Simulation summary

When Cd2SnSiSb4 (I-42m) is calculated with GGA-PBEsol, the computed E_g is 0.00 eV.

When KRhTe2 (P-3m1) is calculated with QSGW, the computed E_g is 1.29 eV.

When triclinic CuAg3Ge2S4Te2 (P1, triclinic) is calculated with HSE, the computed E_g is 1.02 eV.

When Ta2CO (P4/mmm) (on the lattice of Zr2CO) is calculated with r²SCAN, the computed E_g is 0.00 eV.